WMo2Cr in P4/mmm, (110) slab, 4.3 Å thick film by DFT-PBEsol -> computed band gap 0.00 eV